Compound & Symmetry & Functional & Result \\
\hline
WO₂(SeO₃) & Cc & DFT-r2SCAN & single-crystal elastic constant C46 -12.6 GPa \\
Cu₂MnSiS₄ & Pmn2₁ & r²SCAN and PBEsol+U & single-crystal elastic constant C44 26.3 GPa; single-crystal elastic constant C55 26.3 GPa; single-crystal elastic constant C66 27.5 GPa \\
wurtzite-kesterite Ag₂ZnSiS₄ & - & DFT-r2SCAN & single-crystal elastic constant C11 116 GPa; single-crystal elastic constant C12 49.8 GPa; single-crystal elastic constant C13 50.7 GPa; single-crystal elastic constant C22 89.2 GPa; single-crystal elastic constant C23 54.4 GPa; single-crystal elastic constant C33 92.5 GPa \\
Ba₂SnSb₂ (barium tin antimonide) & Cmc2₁ & r²SCAN+rVV10 and r²SCAN & single-crystal elastic constant C11 61.3 GPa; single-crystal elastic constant C12 27.7 GPa; single-crystal elastic constant C13 15.5 GPa; single-crystal elastic constant C22 55.2 GPa; single-crystal elastic constant C23 17.6 GPa; single-crystal elastic constant C33 51.2 GPa \\
cesium monoantimonide (CsSb) & P2₁2₁2₁ & r²SCAN+rVV10 and r²SCAN & single-crystal elastic constant C44 5.0 GPa; single-crystal elastic constant C55 8.6 GPa; single-crystal elastic constant C66 2.5 GPa \\
TeSe₂ & C2 & r²SCAN+rVV10 and r²SCAN & single-crystal elastic constant C44 28.8 GPa; single-crystal elastic constant C55 25.3 GPa; single-crystal elastic constant C66 10.8 GPa; single-crystal elastic constant C15 6.9 GPa; single-crystal elastic constant C25 -8.4 GPa; single-crystal elastic constant C35 2.7 GPa \\
SrCaSn₂O₆ (strontium calcium tin oxide) & Pmn2₁ & DFT-r2SCAN & single-crystal elastic constant C11 282 GPa; single-crystal elastic constant C12 100 GPa; single-crystal elastic constant C13 106 GPa; single-crystal elastic constant C22 280 GPa; single-crystal elastic constant C23 115 GPa; single-crystal elastic constant C33 267 GPa \\
AgBi₂SbS₆ & R3 & r²SCAN+rVV10 and r²SCAN & single-crystal elastic constant C15 4.5 GPa \\
CaFe₂F₁₀ (calcium iron fluoride) & Pc & r²SCAN+U and HSE06 & single-crystal elastic constant C46 3.9 GPa \\
tantalum oxyphosphate (TaO(PO₄)) & Cc & DFT-r2SCAN & single-crystal elastic constant C44 31.0 GPa; single-crystal elastic constant C55 111 GPa; single-crystal elastic constant C66 65.7 GPa; single-crystal elastic constant C15 -75.5 GPa; single-crystal elastic constant C25 -0.4 GPa; single-crystal elastic constant C35 0.2 GPa \\
Y2Ti2O7 & Cmc21 & DFT-r2SCAN & single-crystal elastic constant C11 282 GPa; single-crystal elastic constant C12 121 GPa; single-crystal elastic constant C13 174 GPa; single-crystal elastic constant C22 226 GPa; single-crystal elastic constant C23 95.8 GPa; single-crystal elastic constant C33 193 GPa \\
Ga₃AlN₄ (gallium aluminum nitride) & Cm & DFT-r2SCAN & single-crystal elastic constant C46 -7.3 GPa \\
LaYSb2O8 & I-4 & DFT-r2SCAN & single-crystal elastic constant C11 229 GPa; single-crystal elastic constant C12 122 GPa; single-crystal elastic constant C13 78.6 GPa; single-crystal elastic constant C33 189 GPa; single-crystal elastic constant C44 37.6 GPa; single-crystal elastic constant C66 45.6 GPa \\
KGeON & Pca2₁ & DFT-r2SCAN & single-crystal elastic constant C44 26.6 GPa; single-crystal elastic constant C55 60.9 GPa; single-crystal elastic constant C66 18.1 GPa \\
MgCr₅S₈ (magnesium chromium sulfide) & I4̄m2 & r²SCAN+U and HSE06 & single-crystal elastic constant C11 148 GPa; single-crystal elastic constant C12 67.4 GPa; single-crystal elastic constant C13 69.4 GPa; single-crystal elastic constant C33 85.4 GPa; single-crystal elastic constant C44 41.8 GPa; single-crystal elastic constant C66 36.5 GPa \\
Ba4In6O13 & Iba2 & DFT-r2SCAN & single-crystal elastic constant C11 191 GPa; single-crystal elastic constant C12 90.0 GPa; single-crystal elastic constant C13 63.8 GPa; single-crystal elastic constant C22 169 GPa; single-crystal elastic constant C23 83.8 GPa; single-crystal elastic constant C33 195 GPa \\
SrBiO₃ (strontium bismuth oxide) & R3 & DFT-r2SCAN & single-crystal elastic constant C11 168 GPa; single-crystal elastic constant C12 107 GPa; single-crystal elastic constant C13 58.8 GPa; single-crystal elastic constant C33 112 GPa; single-crystal elastic constant C44 40.9 GPa; single-crystal elastic constant C14 -0.6 GPa \\
LiGaSiO₄ & Pna2₁ & DFT-r2SCAN & single-crystal elastic constant C11 120 GPa; single-crystal elastic constant C12 52.8 GPa; single-crystal elastic constant C13 31.5 GPa; single-crystal elastic constant C22 91.3 GPa; single-crystal elastic constant C23 28.8 GPa; single-crystal elastic constant C33 124 GPa \\
YAl₂N₃ (yttrium aluminum nitride) & Cmc2₁ & DFT-r2SCAN & single-crystal elastic constant C44 104 GPa; single-crystal elastic constant C55 86.1 GPa; single-crystal elastic constant C66 65.4 GPa \\
BaS₃O₉ & P2₁ & DFT-r2SCAN & single-crystal elastic constant C11 46.5 GPa; single-crystal elastic constant C12 16.5 GPa; single-crystal elastic constant C13 23.0 GPa; single-crystal elastic constant C22 48.4 GPa; single-crystal elastic constant C23 16.5 GPa; single-crystal elastic constant C33 39.5 GPa \\
Rb₂Se₂ (rubidium selenide) & P6̄2m & r²SCAN+rVV10 and r²SCAN & single-crystal elastic constant C11 29.4 GPa; single-crystal elastic constant C12 17.0 GPa; single-crystal elastic constant C13 11.4 GPa; single-crystal elastic constant C33 19.7 GPa; single-crystal elastic constant C44 10.4 GPa \\
Sb₂O₂(CO₃) & Cm & r²SCAN+rVV10 and r²SCAN & single-crystal elastic constant C11 102 GPa; single-crystal elastic constant C12 40.2 GPa; single-crystal elastic constant C13 9.4 GPa; single-crystal elastic constant C22 90.0 GPa; single-crystal elastic constant C23 15.1 GPa; single-crystal elastic constant C33 37.6 GPa \\
NaVO2F2 & P21 & DFT-r2SCAN & single-crystal elastic constant C11 86.1 GPa; single-crystal elastic constant C12 43.5 GPa; single-crystal elastic constant C13 14.8 GPa; single-crystal elastic constant C22 120 GPa; single-crystal elastic constant C23 29.1 GPa; single-crystal elastic constant C33 82.2 GPa \\
Zn₂TeSe & Cm & r²SCAN+rVV10 and r²SCAN & single-crystal elastic constant C46 7.8 GPa \\